Simulation summary

BaVRuO₆ (11-20) in P312, 5.1 Å film by DFT (PBEsol) (remark: not the ground state) => magnetic moment 0.11 μB per atom
Ni₈N (111) in Fm-3m, 12.3 Å film by r2SCAN meta-GGA => magnetic moment 0.48 μB per atom